Computed values

G₀W₀@r2SCAN predicts that NaLiB4O7 in Fdd2 has a smallest direct energy gap from single-shot GW with r²SCAN orbitals and eigenvalues of 9.58 eV and a lowest direct bandgap relative to the fundamental bandgap (one-shot GW from r2SCAN) of 0.00 eV. G₀W₀@r2SCAN predicts that monoclinic Ba2InV3O11 in P21/c has a smallest direct energy gap from single-shot GW with r²SCAN orbitals and eigenvalues of 5.55 eV and a lowest direct bandgap relative to the fundamental bandgap (one-shot GW from r2SCAN) of 0.03 eV. G₀W₀@r2SCAN predicts that orthorhombic Hg2CdF6 in Cmce has a smallest direct energy gap from single-shot GW with r²SCAN orbitals and eigenvalues of 4.36 eV and a lowest direct bandgap relative to the fundamental bandgap (one-shot GW from r2SCAN) of 0.10 eV. G₀W₀@r2SCAN predicts that tetragonal Rb2K3Ag4TbCu4F32 in P4 (start: r²SCAN) (remark: 4f levels left out) has a smallest direct energy gap from single-shot GW with r²SCAN orbitals and eigenvalues of 5.30 eV and a lowest direct bandgap relative to the fundamental bandgap (one-shot GW from r2SCAN) of 0.00 eV. G₀W₀@r2SCAN predicts that orthorhombic Cs2ZnSn in Cmcm (start: r²SCAN) has a smallest direct energy gap from single-shot GW with r²SCAN orbitals and eigenvalues of 1.30 eV and a lowest direct bandgap relative to the fundamental bandgap (one-shot GW from r2SCAN) of 0.00 eV. G₀W₀@r2SCAN predicts that tetragonal P2O5 (diphosphorus pentoxide) in I-4 has a smallest direct energy gap from single-shot GW with r²SCAN orbitals and eigenvalues of 9.48 eV and a lowest direct bandgap relative to the fundamental bandgap (one-shot GW from r2SCAN) of 0.05 eV. G₀W₀@r2SCAN predicts that monoclinic Rb6As2TeSe3S4 in Cm has a smallest direct energy gap from single-shot GW with r²SCAN orbitals and eigenvalues of 3.46 eV and a lowest direct bandgap relative to the fundamental bandgap (one-shot GW from r2SCAN) of 0.00 eV. G₀W₀@r2SCAN gives ZrSeS in P21/m (start: r²SCAN) a smallest direct energy gap from single-shot GW with r²SCAN orbitals and eigenvalues of 1.75 eV and a lowest direct bandgap relative to the fundamental bandgap (one-shot GW from r2SCAN) of 0.20 eV. G₀W₀@r2SCAN predicts that triclinic CsBaSi2NH6F22 in P1 has a smallest direct energy gap from single-shot GW with r²SCAN orbitals and eigenvalues of 10.77 eV and a lowest direct bandgap relative to the fundamental bandgap (one-shot GW from r2SCAN) of 0.02 eV. G₀W₀@r2SCAN gives cubic Ba2MgTeO6 in Fm-3m (start: r²SCAN) a smallest direct energy gap from single-shot GW with r²SCAN orbitals and eigenvalues of 4.74 eV and a lowest direct bandgap relative to the fundamental bandgap (one-shot GW from r2SCAN) of 0.00 eV. G₀W₀@r2SCAN predicts that rhombohedral Li6ZnV3O3H6F23 in R3 has a smallest direct energy gap from single-shot GW with r²SCAN orbitals and eigenvalues of 8.37 eV and a lowest direct bandgap relative to the fundamental bandgap (one-shot GW from r2SCAN) of 0.00 eV. G₀W₀@r2SCAN gives PdGeS3 in Pbam (start: r²SCAN) a smallest direct energy gap from single-shot GW with r²SCAN orbitals and eigenvalues of 2.62 eV and a lowest direct bandgap relative to the fundamental bandgap (one-shot GW from r2SCAN) of 0.15 eV. G₀W₀@r2SCAN predicts that monoclinic RbSc3In3(NO2)F20 in Pm (start: r²SCAN) has a smallest direct energy gap from single-shot GW with r²SCAN orbitals and eigenvalues of 7.97 eV and a lowest direct bandgap relative to the fundamental bandgap (one-shot GW from r2SCAN) of 0.00 eV. G₀W₀@r2SCAN predicts that monoclinic Rb3AsTeSeS2 in P21/c (start: r²SCAN) has a smallest direct energy gap from single-shot GW with r²SCAN orbitals and eigenvalues of 3.65 eV and a lowest direct bandgap relative to the fundamental bandgap (one-shot GW from r2SCAN) of 0.04 eV. G₀W₀@r2SCAN gives Rb4Ti2NH2OF15 in P1 a smallest direct energy gap from single-shot GW with r²SCAN orbitals and eigenvalues of 7.39 eV and a lowest direct bandgap relative to the fundamental bandgap (one-shot GW from r2SCAN) of 0.00 eV. G₀W₀@r2SCAN gives AlPO4 in P21 a smallest direct energy gap from single-shot GW with r²SCAN orbitals and eigenvalues of 9.58 eV and a lowest direct bandgap relative to the fundamental bandgap (one-shot GW from r2SCAN) of 0.00 eV. G₀W₀@r2SCAN gives InGeTe3 in P-31m (start: r²SCAN) a smallest direct energy gap from single-shot GW with r²SCAN orbitals and eigenvalues of 1.39 eV and a lowest direct bandgap relative to the fundamental bandgap (one-shot GW from r2SCAN) of 0.24 eV. G₀W₀@r2SCAN gives monoclinic RbLi(NO3)2 in Pc (start: r²SCAN) a smallest direct energy gap from single-shot GW with r²SCAN orbitals and eigenvalues of 7.93 eV and a lowest direct bandgap relative to the fundamental bandgap (one-shot GW from r2SCAN) of 0.00 eV. G₀W₀@r2SCAN gives tetragonal Al2WO6 in P42/mnm a smallest direct energy gap from single-shot GW with r²SCAN orbitals and eigenvalues of 3.50 eV and a lowest direct bandgap relative to the fundamental bandgap (one-shot GW from r2SCAN) of 0.00 eV. G₀W₀@r2SCAN predicts that K3Ti2NH3OF15 in P1 has a smallest direct energy gap from single-shot GW with r²SCAN orbitals and eigenvalues of 5.97 eV and a lowest direct bandgap relative to the fundamental bandgap (one-shot GW from r2SCAN) of 0.02 eV. G₀W₀@r2SCAN gives rhombohedral Tm2S3 (thulium(III) sulfide) in R-3c (remark: 4f levels left out) a smallest direct energy gap from single-shot GW with r²SCAN orbitals and eigenvalues of 4.45 eV and a lowest direct bandgap relative to the fundamental bandgap (one-shot GW from r2SCAN) of 0.28 eV. G₀W₀@r2SCAN predicts that rhombohedral ScInO3 in R-3 has a smallest direct energy gap from single-shot GW with r²SCAN orbitals and eigenvalues of 5.48 eV and a lowest direct bandgap relative to the fundamental bandgap (one-shot GW from r2SCAN) of 0.21 eV.